DFT results

Formula, Symmetry, System, Method, Remark, Result, expt.
YRu4Si6, I-42m, "-4.5% uniaxial strain along [110], other dimensions held", r2SCAN, -, "electronic DOS in a window of about ±0.4 eV centered on the Fermi energy 0.319 states/eV per atom; strain energy 31.37 meV atom⁻¹; σ (uniaxial, tension positive) -14.52 GPa", -
AlIrNbLi, P-43m, -, r2SCAN, -, electronic DOS in a window of about ±0.4 eV centered on the Fermi energy 0.323 states/eV per atom; relative energy E_rel (reference: F-43m ordering) 342.5 meV atom⁻¹, -
Ca6SO2I6, P-31m, -, HSE06+D3(BJ), -, mean atomic volume 27.1 Å³ per atom, -
Al2Cu2AgIr3, Pmmm, -, MACE-MPA-0 (machine-learned potential), -, mean atomic volume 13.8 Å³ per atom, -
Ge3Se4, Pbam, -, r2SCAN, -, electronic DOS in a window of about ±0.4 eV centered on the Fermi energy 0.365 states/eV per atom, -
PbSi8C, R3m, -, PET-MAD-S 1.6 (machine-learned potential), -, G_VRH 38.30 GPa; Young's modulus E in the Hill approximation 99.37 GPa; C11 125.3 GPa; C12 48.00 GPa; C13 58.87 GPa; C33 161.2 GPa, -
C10H15N3O8, P1, -, rVV10, doubtful, reciprocal of the direction-averaged inverse hole effective mass 5.202 m_e, -
AlKMg2Te4, I-42m, -, SevenNet-0 (machine-learned potential), doubtful: it relaxed to a cell whose proportions differ from the given one's by over 8%, bulk elastic modulus 27 GPa, -
ZnNi8, I4/mmm, -, PBEsol, -, bulk elastic modulus 216 GPa, -
RhCs3F6, R-3, -, GAM, -, mean atomic volume 22.4 Å³ per atom, -
AgCo6Ni, P4/mmm, -, LDA, -, net magnetic moment μ 1.26 μB per atom, -
As2O3, P-421c, -, r2SCAN, -, calculated density 4.013 g/cm³; mean distance to the closest neighbouring atom 1.804 angstrom; unit cell dimension a 7.961 angstrom; cell parameter along the c axis 5.168 angstrom; ⟨d⟩ from the As site to its 5 NNs 2.237 angstrom, As2O3 (phase not stated): density 3.86 g/cm³ (293 K)
Al5TaTi6, P2/m, -, MACE-MPA-0 (machine-learned potential), -, "G_VRH 54.70 GPa; Young's modulus E in the Hill approximation 143.5 GPa; polycrystalline Poisson's ratio ν (Hill average) 0.311; speed of sound (longitudinal, polycrystalline) 6.289 km/s; transverse wave speed cT in a polycrystalline solid 3.291 km/s; θD from the mean sound velocity 430.3 K", -
Fe2PtPdNi4, P4/mmm, -, PBEsol, -, bulk elastic modulus 224 GPa, -
Pb2FeC6P6, P-3, -, LDA, -, mean atomic volume 20.3 Å³ per atom, -
Sn2Hg2AsSb3, Cm, -, PBEsol+D3(BJ), -, theoretical energy gap 0.00 eV, -